Calculations on the aqueous cleavage of the Si-Si bond of SiF-Si at a corner of a ten-atom cage cut from silicon and capped with H, as on a (111) face (a cluster model of silicon) by HF with H3O⁺ (3 additional explicit water molecules, 1 M preassociated etchant, associative pathway) with ωB97M-V/SMD//B3LYP-D4 (remark: this method missed its lab check) yield a contribution of the gas-phase electronic energy to Δ‡G at T = 25 °C of 115.1 kJ/mol, a continuum solvation correction ΔΔG_solv to the free-energy barrier at 25 °C of -56.0 kJ/mol, a vibrational zero-point term in the activation Gibbs energy at T = 25 °C of 7.7 kJ/mol, a thermal enthalpy term in the activation free energy at 25 °C of 2.5 kJ/mol and an entropy term (-TΔS) of the free energy barrier at 25 °C of 51.4 kJ/mol. Calculations on the breaking of the Si-N bond in a cluster model of SiCN, SiF$_3$-NHCH$_3$, on reaction with F⁻ in the aqueous phase (plus 3 explicit H2O, etchant conc. 1 M, proceeding associatively) with ωB97M-V/SMD//B3LYP-D4 (remark: this method missed its lab check; ωB97M-V's Si-N barriers are far below those from measured etch rates) yield a contribution of the gas-phase electronic energy to Δ‡G at T = 25 °C of 19.8 kJ/mol, a continuum solvation correction ΔΔG_solv to the free-energy barrier at 25 °C of 37.5 kJ/mol, a vibrational zero-point term in the activation Gibbs energy at T = 25 °C of -8.9 kJ/mol, a thermal enthalpy term in the activation free energy at 25 °C of 2.4 kJ/mol and an entropy term (-TΔS) of the free energy barrier at 25 °C of -7.1 kJ/mol. Calculations on the aqueous cleavage of the Si-N bond of SiH3-NHSiH3 (a cluster model of hydrogen-rich nitride or polysilazane) by F⁻ (plus 3 explicit H2O, etchant conc. 1 M, proceeding associatively) with ωB97M-V/SMD//B3LYP-D4 (remark: this method missed its lab check; rough, as its top isn't a saddle; ωB97M-V's Si-N barriers are far below those from measured etch rates) yield a contribution of the gas-phase electronic energy to Δ‡G at T = 25 °C of -6.8 kJ/mol, a vibrational zero-point term in the activation Gibbs energy at T = 25 °C of 0.4 kJ/mol and a thermal enthalpy term in the activation free energy at 25 °C of -0.2 kJ/mol. Calculations on the aqueous cleavage of the Zr-O bond of Zr(OH)3-OZr(OH)3 (a cluster model of ZrO2) by H2PO4⁻ (3 further explicit waters, etchant at 1 mol/L, a path on which the metal first binds the new group) with ωB97M-V/SMD//B3LYP-D4 (remark: this method missed its lab check; the metal has fewer neighbors than in many solids, so may react far more easily than its film; the metal may hold too few waters; ωB97M-V's barriers on metals are below measured ones; forms with a further bridge, which can be much lower, were left out) yield a contribution of the gas-phase electronic energy to Δ‡G at T = 25 °C of 25.5 kJ/mol, a continuum solvation correction ΔΔG_solv to the free-energy barrier at 25 °C of 32.2 kJ/mol, a vibrational zero-point term in the activation Gibbs energy at T = 25 °C of -8.7 kJ/mol, a thermal enthalpy term in the activation free energy at 25 °C of 0.3 kJ/mol and an entropy term (-TΔS) of the free energy barrier at 25 °C of -3.1 kJ/mol. Calculations on the aqueous oxidation of the Ge-Si bond of GeH2F-SiH3 (a cluster model of SiGe) by H2O2 (3 further explicit waters, etchant at 1 mol/L, multistep oxidation) with ωB97M-V/SMD//B3LYP-D4 (remark: this method missed its lab check; ωB97M-V's barriers for Ge and SiGe are far above those from measured etch rates) yield a contribution of the gas-phase electronic energy to Δ‡G at T = 25 °C of 54.6 kJ/mol, a continuum solvation correction ΔΔG_solv to the free-energy barrier at 25 °C of 10.5 kJ/mol, a vibrational zero-point term in the activation Gibbs energy at T = 25 °C of -2.6 kJ/mol, a thermal enthalpy term in the activation free energy at 25 °C of 1.0 kJ/mol and an entropy term (-TΔS) of the free energy barrier at 25 °C of 45.1 kJ/mol. Calculations on Si-C scission in Si(OH)$_2$F-CH$_2$SiH$_3$ by 2HF in water (SiC or SiCO cluster model) (3 additional explicit water molecules, 1 M preassociated etchant, associative pathway) with ωB97M-V/SMD//B3LYP-D4 (remark: this method missed its lab check; B3LYP-D4 and ωB97M-V disagree, so the saddle may be misplaced) yield a contribution of the gas-phase electronic energy to Δ‡G at T = 25 °C of 66.0 kJ/mol, a continuum solvation correction ΔΔG_solv to the free-energy barrier at 25 °C of 5.7 kJ/mol, a vibrational zero-point term in the activation Gibbs energy at T = 25 °C of 7.6 kJ/mol, a thermal enthalpy term in the activation free energy at 25 °C of -1.5 kJ/mol and an entropy term (-TΔS) of the free energy barrier at 25 °C of 59.7 kJ/mol. Calculations on the aqueous oxidation of the Si-H bond of Si-H on the dimer of a nine-atom cage cut from Si(100) and capped with H (a cluster model of silicon) by H2SO5 (3 more explicit waters, c(etchant) = 1 mol/L, etchant preassembled, oxidation in one step) with ωB97M-V/SMD//B3LYP-D4 (remark: this method missed its lab check; B3LYP-D4 and ωB97M-V disagree, so the saddle may be misplaced; probably too high, as this functional overestimates saddles with a long O-O bond) yield a contribution of the gas-phase electronic energy to Δ‡G at T = 25 °C of 100.4 kJ/mol, a continuum solvation correction ΔΔG_solv to the free-energy barrier at 25 °C of -2.8 kJ/mol, a vibrational zero-point term in the activation Gibbs energy at T = 25 °C of -10.3 kJ/mol, a thermal enthalpy term in the activation free energy at 25 °C of 4.0 kJ/mol and an entropy term (-TΔS) of the free energy barrier at 25 °C of 46.9 kJ/mol. Calculations on Ga-N bond breaking by HF$_2$⁻(aq) in GaN modeled as a GaCl$_2$(H$_2$O)-NHGa(OH)$_2$(H$_2$O) cluster (3 additional explicit water molecules, 1 M etchant, pathway in which the metal first binds the incoming group) with ωB97M-V/SMD//B3LYP-D4 (remark: this method missed its lab check; the metal has fewer neighbors than in many solids, so may react far more easily than its film; the metal may hold too few waters; ωB97M-V's barriers on metals are below measured ones; forms with a further bridge, which can be much lower, were left out) yield a contribution of the gas-phase electronic energy to Δ‡G at T = 25 °C of 14.9 kJ/mol, a continuum solvation correction ΔΔG_solv to the free-energy barrier at 25 °C of 51.9 kJ/mol, a vibrational zero-point term in the activation Gibbs energy at T = 25 °C of -9.6 kJ/mol, a thermal enthalpy term in the activation free energy at 25 °C of 3.1 kJ/mol and an entropy term (-TΔS) of the free energy barrier at 25 °C of -9.0 kJ/mol. With ωB97M-V/SMD//B3LYP-D4, we obtain for H$_3$O⁺-promoted acid hydrolysis of the Si-Br bond of the halogen-etched Si model cluster Si(SiH$_3$)$_3$-Br in water (plus 4 explicit H2O, etchant conc. 1 M, proceeding associatively) (remark: this method missed its lab check; rough, as its top isn't a saddle; probably too high, as the hydronium must stay beside the bond) a contribution of the gas-phase electronic energy to Δ‡G at T = 25 °C of 105.8 kJ/mol, a continuum solvation correction ΔΔG_solv to the free-energy barrier at 25 °C of -123.6 kJ/mol, a vibrational zero-point term in the activation Gibbs energy at T = 25 °C of 9.7 kJ/mol, a thermal enthalpy term in the activation free energy at 25 °C of -1.6 kJ/mol and an entropy term (-TΔS) of the free energy barrier at 25 °C of 57.6 kJ/mol. With ωB97M-V/SMD//B3LYP-D4, we obtain for the scission of the Si-N bond of Si(NH$_2$)$_3$-NH$_2$ (a Si3N4 model cluster) by OH⁻ in aqueous solution (plus 4 explicit H2O, etchant conc. 1 M, proceeding associatively) (remark: this method missed its lab check; ωB97M-V's Si-N barriers are far below those from measured etch rates) a contribution of the gas-phase electronic energy to Δ‡G at T = 25 °C of -1.1 kJ/mol, a continuum solvation correction ΔΔG_solv to the free-energy barrier at 25 °C of -2.8 kJ/mol, a vibrational zero-point term in the activation Gibbs energy at T = 25 °C of 11.8 kJ/mol, a thermal enthalpy term in the activation free energy at 25 °C of -2.0 kJ/mol and an entropy term (-TΔS) of the free energy barrier at 25 °C of 55.2 kJ/mol. With ωB97M-V/SMD//B3LYP-D4, we obtain for the aqueous cleavage of the Zr-O bond of ZrF3-OSi(OH)3 (a cluster model of a silicate of Zr) by HF2⁻ (3 further explicit waters, etchant at 1 mol/L, a path on which the metal first binds the new group) (remark: this method missed its lab check; the metal has fewer neighbors than in many solids, so may react far more easily than its film; the metal may hold too few waters; ωB97M-V's barriers on metals are below measured ones; forms with a further bridge, which can be much lower, were left out) a contribution of the gas-phase electronic energy to Δ‡G at T = 25 °C of 65.8 kJ/mol, a continuum solvation correction ΔΔG_solv to the free-energy barrier at 25 °C of -35.2 kJ/mol, a vibrational zero-point term in the activation Gibbs energy at T = 25 °C of 2.4 kJ/mol, a thermal enthalpy term in the activation free energy at 25 °C of -0.9 kJ/mol and an entropy term (-TΔS) of the free energy barrier at 25 °C of 3.1 kJ/mol. With ωB97M-V/SMD//B3LYP-D4, we obtain for Si-O bond breaking by HF(aq) in SiO$_2$ modeled as a Si(OH)$_3$-OSi(OH)$_3$ cluster (plus 6 explicit H2O, etchant conc. 1 M, proceeding associatively) (remark: this method missed its lab check) a contribution of the gas-phase electronic energy to Δ‡G at T = 25 °C of -65.5 kJ/mol, a continuum solvation correction ΔΔG_solv to the free-energy barrier at 25 °C of 15.6 kJ/mol, a vibrational zero-point term in the activation Gibbs energy at T = 25 °C of 26.6 kJ/mol, a thermal enthalpy term in the activation free energy at 25 °C of -9.2 kJ/mol and an entropy term (-TΔS) of the free energy barrier at 25 °C of 77.0 kJ/mol. With ωB97M-V/SMD//B3LYP-D4, we obtain for Hf silicate Hf-O scission by H$_2$O$_2$(aq) (cluster model HfF$_3$-OSi(OH)$_3$, no O-O scission) (3 additional explicit water molecules, 1 M etchant, pathway in which the metal first binds the incoming group) (remark: this method missed its lab check; B3LYP-D4 and ωB97M-V disagree, so the saddle may be misplaced; the metal has fewer neighbors than in many solids, so may react far more easily than its film; the metal may hold too few waters; ωB97M-V's barriers on metals are below measured ones; forms with a further bridge, which can be much lower, were left out) a contribution of the gas-phase electronic energy to Δ‡G at T = 25 °C of 0.9 kJ/mol, a continuum solvation correction ΔΔG_solv to the free-energy barrier at 25 °C of 29.0 kJ/mol, a thermal enthalpy term in the activation free energy at 25 °C of -2.5 kJ/mol and an entropy term (-TΔS) of the free energy barrier at 25 °C of 6.8 kJ/mol. With ωB97M-V/SMD//B3LYP-D4, we obtain for the H$_3$PO$_4$-facilitated reaction of water with Si(OH)$_3$-H that breaks the Si–H bond in aqueous solution (plus 3 explicit H2O, etchant conc. 1 M, proceeding associatively) (remark: this method missed its lab check) a contribution of the gas-phase electronic energy to Δ‡G at T = 25 °C of 28.0 kJ/mol, a continuum solvation correction ΔΔG_solv to the free-energy barrier at 25 °C of 28.2 kJ/mol, a vibrational zero-point term in the activation Gibbs energy at T = 25 °C of -3.5 kJ/mol, a thermal enthalpy term in the activation free energy at 25 °C of -2.5 kJ/mol and an entropy term (-TΔS) of the free energy barrier at 25 °C of 55.1 kJ/mol. With ωB97M-V/SMD//B3LYP-D4, we obtain for aqueous-phase scission of the Si-N linkage of the cluster Si(NHSiH$_3$)$_2$F-NHSiH$_3$ (model for Si3N4) by AcOH (plus 3 explicit H2O, etchant conc. 1 M, proceeding associatively) (remark: this method missed its lab check; ωB97M-V's Si-N barriers are far below those from measured etch rates) a contribution of the gas-phase electronic energy to Δ‡G at T = 25 °C of -17.6 kJ/mol, a continuum solvation correction ΔΔG_solv to the free-energy barrier at 25 °C of 9.3 kJ/mol, a vibrational zero-point term in the activation Gibbs energy at T = 25 °C of 6.6 kJ/mol, a thermal enthalpy term in the activation free energy at 25 °C of -0.1 kJ/mol and an entropy term (-TΔS) of the free energy barrier at 25 °C of 56.1 kJ/mol. With ωB97M-V/SMD//B3LYP-D4, we obtain for the wet-etch reaction in which liquid water breaks the Si-Si bond of silicon modeled as a Si(SiH$_3$)F$_2$-SiH$_3$ cluster (no further explicit waters, etchant at 1 mol/L, direct path with no adduct) (remark: this method missed its lab check) a contribution of the gas-phase electronic energy to Δ‡G at T = 25 °C of 133.8 kJ/mol, a continuum solvation correction ΔΔG_solv to the free-energy barrier at 25 °C of -20.9 kJ/mol, a vibrational zero-point term in the activation Gibbs energy at T = 25 °C of -0.7 kJ/mol, a thermal enthalpy term in the activation free energy at 25 °C of -2.8 kJ/mol and an entropy term (-TΔS) of the free energy barrier at 25 °C of 28.4 kJ/mol. Calculations on the reaction of HF with AlCl2(H2O)–PH2 (model compound for AlP) that cleaves the Al–P linkage in aqueous solution (3 additional explicit H₂O, etchant at 1 mol L⁻¹, path starting with binding of the new group at the metal center) with ωB97M-V/SMD//B3LYP-D4 (remark: this method missed its lab check; the metal has fewer neighbors than in many solids, so may react far more easily than its film; the metal may hold too few waters; ωB97M-V's barriers on metals are below measured ones) yield a contribution of the gas-phase electronic energy to Δ‡G at T = 25 °C of 68.9 kJ/mol, a continuum solvation correction ΔΔG_solv to the free-energy barrier at 25 °C of -9.1 kJ/mol, a vibrational zero-point term in the activation Gibbs energy at T = 25 °C of -1.7 kJ/mol, a thermal enthalpy term in the activation free energy at 25 °C of -0.4 kJ/mol and an entropy term (-TΔS) of the free energy barrier at 25 °C of 0.4 kJ/mol. Calculations on Nb-O bond breaking by acid hydrolysis (H3O⁺, aqueous) in the NbO(OH)2-ONbO(OH)2 cluster model of Nb2O5 (with 3 extra water molecules treated explicitly, 1 mol L⁻¹ etchant, via hydrolysis) with ωB97M-V/SMD//B3LYP-D4 (remark: this method missed its lab check; the metal has fewer neighbors than in many solids, so may react far more easily than its film; the metal may hold too few waters; ωB97M-V's barriers on metals are below measured ones; forms with a further bridge, which can be much lower, were left out) yield a contribution of the gas-phase electronic energy to Δ‡G at T = 25 °C of -25.6 kJ/mol, a continuum solvation correction ΔΔG_solv to the free-energy barrier at 25 °C of 65.6 kJ/mol, a vibrational zero-point term in the activation Gibbs energy at T = 25 °C of -10.1 kJ/mol, a thermal enthalpy term in the activation free energy at 25 °C of -0.9 kJ/mol and an entropy term (-TΔS) of the free energy barrier at 25 °C of 0.9 kJ/mol. Calculations on the cleavage of the Si-H bond of SiH(GeH$_3$)$_2$-H (a cluster model of SiGe) by HF with H$_3$O⁺ in aqueous solution (extra explicit H2O: 3, etchant: 1 mol/L, preassociated, pathway: direct, no adduct) with ωB97M-V/SMD//B3LYP-D4 (remark: this method missed its lab check) yield a contribution of the gas-phase electronic energy to Δ‡G at T = 25 °C of 59.9 kJ/mol, a continuum solvation correction ΔΔG_solv to the free-energy barrier at 25 °C of -11.9 kJ/mol, a vibrational zero-point term in the activation Gibbs energy at T = 25 °C of 0.7 kJ/mol, a thermal enthalpy term in the activation free energy at 25 °C of 1.4 kJ/mol and an entropy term (-TΔS) of the free energy barrier at 25 °C of 50.4 kJ/mol. Calculations on the aqueous cleavage of the Al-O bond of Al(OH)F(H2O)-OAl(OH)2(H2O) (a cluster model of Al2O3) by HF with H3O⁺ (3 further explicit waters, etchant at 1 mol/L, its parts already together, a path on which the metal first binds the new group) with ωB97M-V/SMD//B3LYP-D4 (remark: this method missed its lab check; the metal has fewer neighbors than in many solids, so may react far more easily than its film; the metal may hold too few waters; ωB97M-V's barriers on metals are below measured ones; forms with a further bridge, which can be much lower, were left out) yield a contribution of the gas-phase electronic energy to Δ‡G at T = 25 °C of 104.8 kJ/mol, a continuum solvation correction ΔΔG_solv to the free-energy barrier at 25 °C of -63.0 kJ/mol, a thermal enthalpy term in the activation free energy at 25 °C of -1.0 kJ/mol and an entropy term (-TΔS) of the free energy barrier at 25 °C of -0.1 kJ/mol. Calculations on the aqueous oxidation of the Si-Si bond of SiH2(NH2)-SiH3 (a cluster model of silicon-rich nitride) by H2O2 (stepwise oxidation mechanism, 3 additional explicit waters, etchant concentration 1 mol/L) with ωB97M-V/SMD//B3LYP-D4 (remark: this method missed its lab check; probably overstates the barrier, as another protonated group would leave first; probably too high, as this functional overestimates saddles with a long O-O bond) yield a contribution of the gas-phase electronic energy to Δ‡G at T = 25 °C of 57.8 kJ/mol, a continuum solvation correction ΔΔG_solv to the free-energy barrier at 25 °C of 11.3 kJ/mol, a vibrational zero-point term in the activation Gibbs energy at T = 25 °C of -5.3 kJ/mol, a thermal enthalpy term in the activation free energy at 25 °C of -0.4 kJ/mol and an entropy term (-TΔS) of the free energy barrier at 25 °C of 2.0 kJ/mol. Calculations on the aqueous-phase hydrolysis of the Si-O linkage by water in the Si(OH)$_2$F-OSi(OH)$_3$ cluster representing SiO$_2$ (model with 6 extra explicit waters, reacting associatively in pure water) with ωB97M-V/SMD//B3LYP-D4 (remark: this method missed its lab check) yield a contribution of the gas-phase electronic energy to Δ‡G at T = 25 °C of 78.7 kJ/mol, a continuum solvation correction ΔΔG_solv to the free-energy barrier at 25 °C of -35.9 kJ/mol, a vibrational zero-point term in the activation Gibbs energy at T = 25 °C of -5.1 kJ/mol, a thermal enthalpy term in the activation free energy at 25 °C of -3.4 kJ/mol and an entropy term (-TΔS) of the free energy barrier at 25 °C of 7.7 kJ/mol. With ωB97M-V/SMD//B3LYP-D4, we obtain for the splitting of the silicon model compound SiF$_3$-SiH$_2$OH at the Si-Si bond by the HF$_2$⁻ anion in water (plus 3 explicit H2O, etchant conc. 1 M, proceeding associatively) (remark: this method missed its lab check) a contribution of the gas-phase electronic energy to Δ‡G at T = 25 °C of 68.6 kJ/mol, a continuum solvation correction ΔΔG_solv to the free-energy barrier at 25 °C of -19.0 kJ/mol, a vibrational zero-point term in the activation Gibbs energy at T = 25 °C of 0.3 kJ/mol, a thermal enthalpy term in the activation free energy at 25 °C of -0.3 kJ/mol and an entropy term (-TΔS) of the free energy barrier at 25 °C of -0.3 kJ/mol. With ωB97M-V/SMD//B3LYP-D4, we obtain for HF$_2$⁻ attack on cluster-modeled low-k organosilicate (Si(CH$_3$)(OH)$_2$-OSiH$_3$) in water with Si-O bond rupture (plus 2 explicit H2O, etchant conc. 1 M, proceeding associatively) (remark: this method missed its lab check) a contribution of the gas-phase electronic energy to Δ‡G at T = 25 °C of -65.3 kJ/mol, a continuum solvation correction ΔΔG_solv to the free-energy barrier at 25 °C of 58.9 kJ/mol, a vibrational zero-point term in the activation Gibbs energy at T = 25 °C of 10.5 kJ/mol, a thermal enthalpy term in the activation free energy at 25 °C of -0.5 kJ/mol and an entropy term (-TΔS) of the free energy barrier at 25 °C of 51.2 kJ/mol.